Calculated properties

[HSE06 on r²SCAN geometries] In-Ga-O in the amorphous phase (In:Ga at. ratio 1:1), O atom (bonded to 2 In and 2 Ga; to 2 In and 1 Ga without the defect; 3.86 Å from the defect) at an O vacancy holding two H (charge +2; as one H on metal and a hydroxyl; the missing O was bonded to 3 Ga; nearest metals Ga at 1.9 Å, Ga at 2.0 Å, Ga at 2.4 Å, In at 3.3 Å and Ga at 3.3 Å) (remark: such values missed their lab check; a learned potential made the glass): ¹⁷O QCC (C_Q) = 3.46 MHz
[r2SCAN meta-GGA] amorphous In-Zn oxide (In:Zn = 1:5), O atom (bonded to 1 In and 3 Zn; to 4 Zn without the defect; 3.75 Å from the defect) at interstitial H (charge +1; as a hydroxyl; nearest metals In at 2.5 Å, Zn at 2.5 Å, Zn at 2.6 Å, Zn at 2.8 Å and Zn at 2.8 Å) (remark: such values missed their lab check; a learned potential made the glass; includes a lasting rearrangement of the glass): ¹⁷O QCC (C_Q) = -1.88 MHz, EFG asymmetry parameter η = 0.69
[r2SCAN meta-GGA] amorphous indium gallium zinc oxide with an atomic ratio of In:Ga:Zn = 5:1:6, O atom (bonded to 1 In, 1 Ga and 2 Zn; 2.72 Å from the defect) at interstitial H (charge -1; as H on metal; nearest metals Zn at 1.7 Å, In at 1.9 Å, Zn at 2.2 Å, Zn at 3.3 Å and Zn at 3.3 Å) (remark: such values missed their lab check; a learned potential made the glass; usually not the lowest form at this charge): ¹⁷O QCC (C_Q) = 3.40 MHz, EFG asymmetry parameter η = 0.37
[r²SCAN with semicore states] Ga-Zn-O in the amorphous phase (Ga:Zn at. ratio 2:1), O atom (bonded to 3 Ga at 1.81 to 2.05 Å), defect-free, melt-quenched sample 5 (remark: such values missed their lab check; a learned potential made the glass): ¹⁷O QCC (C_Q) = 4.45 MHz
[LAK on r²SCAN geometries] amorphous indium gallium zinc oxide with an atomic ratio of In:Ga:Zn = 1:3:6, O atom (bonded to 2 Ga and 1 Zn at 1.82 to 1.95 Å), defect-free, melt-quenched sample 6 (remark: such values missed their lab check; a learned potential made the glass): ¹⁷O QCC (C_Q) = 3.71 MHz
[LAK on r²SCAN geometries] amorphous In-Zn oxide (In:Zn = 2:1), O atom (bonded to 1 In and 3 Zn at 1.93 to 2.35 Å), defect-free, quenched sample 7 (remark: such values missed their lab check; a learned potential made the glass): ¹⁷O QCC (C_Q) = 0.51 MHz
[HSE06 on r²SCAN geometries] In-Ga-O in the amorphous phase (In:Ga at. ratio 1:5), O atom (bonded to 3 Ga; 3.58 Å from the defect) at interstitial H (charge +1; as a hydroxyl; nearest metals Ga at 2.4 Å, Ga at 2.6 Å, Ga at 2.7 Å, In at 2.8 Å and In at 2.9 Å) (remark: such values missed their lab check; a learned potential made the glass): ¹⁷O QCC (C_Q) = 5.63 MHz
[HSE06 on r²SCAN geometries] Ga-Zn-O in the amorphous phase (Ga:Zn at. ratio 1:2), O atom (bonded to 1 Ga and 3 Zn; 3.37 Å from the defect) at interstitial H (charge +1; as a hydroxyl; nearest metals Ga at 2.2 Å, Ga at 2.4 Å, Zn at 2.5 Å, Zn at 2.7 Å and Zn at 2.9 Å) (remark: such values missed their lab check; a learned potential made the glass): ¹⁷O QCC (C_Q) = -0.93 MHz
[HSE06 on r²SCAN geometries] amorphous In-Ga-Zn oxide (In:Ga:Zn = 2:3:1), O atom (bonded to 3 Ga; 3.45 Å from the defect) at interstitial H (charge -1; as a hydroxyl; nearest metals Ga at 2.4 Å, Ga at 2.5 Å, In at 2.6 Å, Ga at 2.7 Å and In at 2.9 Å) (remark: such values missed their lab check; a learned potential made the glass; it may ionize in a larger cell; metals trap two of the electrons, and in HSE06 such forms are almost never as stable as charge +1): ¹⁷O QCC (C_Q) = 4.40 MHz
[r²SCAN with semicore states] amorphous indium gallium zinc oxide with an atomic ratio of In:Ga:Zn = 3:2:1, O atom (bonded to 2 In and 1 Ga at 1.85 to 2.24 Å), defect-free, melt-quenched sample 4 (remark: such values missed their lab check; a learned potential made the glass): ¹⁷O QCC (C_Q) = 5.06 MHz
[HSE06 on r²SCAN geometries] amorphous In-Ga-Zn oxide (In:Ga:Zn = 3:1:2), O atom (bonded to 1 In, 1 Ga and 1 Zn; 3.23 Å from the defect) at an O vacancy (charge 0; the missing O was bonded to 1 In and 2 Zn; nearest metals Zn at 1.7 Å, Zn at 1.8 Å, In at 1.8 Å, In at 3.2 Å and Ga at 3.5 Å) (remark: such values missed their lab check; a learned potential made the glass; the sign means little, as η is near 1): ¹⁷O QCC (C_Q) = 5.65 MHz
[r2SCAN meta-GGA] amorphous In-Ga-Zn oxide (In:Ga:Zn = 2:1:2), O atom (bonded to 1 In and 2 Ga; 3.56 Å from the defect) at interstitial H (charge +1; as a hydroxyl; nearest metals Ga at 2.5 Å, Ga at 2.5 Å, Zn at 2.6 Å, In at 2.7 Å and In at 2.7 Å) (remark: such values missed their lab check; a learned potential made the glass; includes a lasting rearrangement of the glass): ¹⁷O QCC (C_Q) = 5.52 MHz, EFG asymmetry parameter η = 0.10